Simulation summary

When a neutral Ti vacancy in TiIn3 in I4/mmm (36-atom cell) is calculated with GGA-PBEsol, the density of states within about 0.4 eV of the Fermi level is 0.542 states/eV per atom. We ran r2SCAN+rVV10 on a bismuth-on-aluminum substitution (site 1 of 2) in D022 Al3Ta (1 of 27 replaced) and found that its density of states within about 0.4 eV of the Fermi level is 0.235 states/eV per atom. When monoclinic ordered Hg₀.₅Zn₀.₂₅Cd₀.₂₅S in No. 8 is calculated with r2SCAN0, the calculated band gap is 2.23 eV. When P substituting for S (site 5 of 8) in Sn3Pt2S8Se2 in P3m1 (1 in 24) is calculated with r2SCAN+D3(BJ), the substitution energy is 0.93 eV. We ran rVV10 on a sheet of SnGeSe3 in P21/c (1 layer) and found that its electron affinity is 4.28 eV. We ran HSE06 hybrid DFT on tetragonal NiPt₂ in No. 139 and found that its net magnetic moment is 0.58 μB per atom. We ran optB88-vdW+U on tetragonal VTi₂O₆ in No. 136 and found that its largest spin moment on one atom is 0.980 μB. When monoclinic YSbS₃(0 1 0) in No. 11 (thickness t = 10.1 Å) is calculated with vdW-DF3-opt1, the electron affinity is 3.72 eV. We ran HISS on tetragonal PtCoFe₂(1 0 0) in No. 119 (thickness t = 7.2 Å) (remark: doubtful: the cells may be in different spin or electronic states, so their differences needn't come from the stated change) and found that its net magnetic moment is 2.21 μB per atom. We ran PET-OMat-S (machine-learned potential) on tetragonal La₅Mg₄Ca(1 1 0) in No. 123 (thickness t = 8.3 Å) and found that its surface energy is 0.63 J/m². When a (110) surface slab of SnPd₂Hf (thickness of about 9 Å, with substitution of the outermost Hf by Ti) is calculated with HSE06 hybrid DFT, the density of states within about 0.2 eV of the Fermi level is 0.471 states/eV per atom. We ran vdW-DF-cx on hexagonal Zn₆Y₂Ge₃(101̄0) in No. 189 (thickness t = 12.9 Å) (remark: doubtful: it includes the strain energy of another functional's geometry) and found that its surface energy is 1.40 J/m². When N_C⁰ in rhombohedral Nb₃CN₂ in No. 155 (48 atoms per supercell) is calculated with HSE12, the density of states within about 0.4 eV of the Fermi level is 0.261 states/eV per atom. We ran PET-OMat-S (machine-learned potential) on monoclinic BiCuAgSr₂As in No. 8 and found that its volume is 26.9 Å³ per atom. We ran PET-OMat-S (machine-learned potential) on orthorhombic MoCS in No. 36 and found that its bulk modulus is 217 GPa. We ran DFT-LDA on a (110) film of Hf2MnRh (about 9 Å thick) and found that its calculated band gap is 0.00 eV. When the (100) surface of BaFeRhAs2 in I-4m2 (6.0 Å film) is calculated with HSE12 (remark: doubtful), the work function is 3.35 eV. When orthorhombic WSi₂C₃(1 0 0) in No. 44 (thickness t = 6.1 Å) is calculated with r2SCAN meta-GGA, the density of states within about 0.2 eV of the Fermi level is 0.427 states/eV per atom. We ran BEEF-vdW on trigonal HfY₂N₃(101̄0) in No. 164 (thickness t = 8.6 Å) and found that its calculated band gap is 0.00 eV. We ran HSE06 hybrid DFT on monoclinic Sn₃HgSbAs in No. 11 and found that its density of states within about 0.4 eV of the Fermi level is 0.404 states/eV per atom. We ran MACE-MPA-0 (machine-learned potential) on orthorhombic Co₂LaGeN in No. 63 and found that its formation energy is -0.69 eV per atom. When Br_Te (site 3 of 3) in trigonal Zr₅Te₆ in No. 164 (sublattice concentration 1/18) is calculated with r2SCAN+SOC (remark: doubtful: it includes the strain energy of another functional's geometry), the substitution energy is 0.21 eV. We ran GGA-PBEsol on orthorhombic AlSc₅N₆(0 1 0) in No. 65 (thickness t = 6.6 Å) and found that its ionization potential is 3.28 eV. We ran PET-OMat-S+D3(BJ) (machine-learned potential) on Cs2GeI4 in I4/mmm and found that its lowest optical phonon at the zone centre (negative if imaginary) is -53.20 cm⁻¹.